First-principles data

* AlN, Zr_Al-O_N complex, charge +1, spin 1/2, about Cs symmetry, nucleus: Al with 4 N at 1.86 to 1.93 Å, 2.95 Å from the atom with the most spin, mean of 2 alike: PBEsol on HSE06 geometries e²qQ/h of ²⁷Al -5.19 MHz, integrated spin magnetization in the atom's Voronoi volume 0.017 electrons
* theta-Al2O3, H_i-Va_O complex, charge 0, spin 1/2, on the O site with 3 Al at a mean 1.79 Å, about Cs symmetry, nucleus: Al with 1 H at 1.72 Å and 5 O at 1.85 to 2.01 Å, 3.37 Å from the atom with the most spin: HSE06 (remark: this charge is never the stable one; the sign means little, as η is near 1) e²qQ/h of ²⁷Al 4.68 MHz, quadrupole asymmetry parameter 0.96
* ordered Hf0.5Zr0.5O2 (space group Pc), Ta_Hf-Al_Zr complex, polar orthorhombic phase, Hf and Zr in alternate (001) planes, charge +1, spin 1/2, about C1 symmetry, nucleus: Al with 6 O at 1.92 to 1.98 Å, part of the defect, 1.96 Å from the atom with the most spin: r2SCAN on HSE06 geometries (remark: a lower, rearranged state exists) e²qQ/h of ²⁷Al 3.02 MHz, integrated spin magnetization in the atom's Voronoi volume -0.009 electrons